Calculated properties

According to rev-vdW-DF2, the band of the bend of OH bonded to Si (mixed with the Si-O stretch of OH bonded to Si; the lower in wavenumber of 2 such; one mode per cell) at the reacting site after the step O-H* + SiMe3(OEt) → O-SiMe2(OEt)* + CH4 on α-cristobalite SiO2(101) with 4.9 single silanols per nm² (1.6 nm² cell) (remark: not checked against measurements; the product may have lower forms) has an IR band intensity per simulation cell (electric field along the surface normal) of 53 km/mol.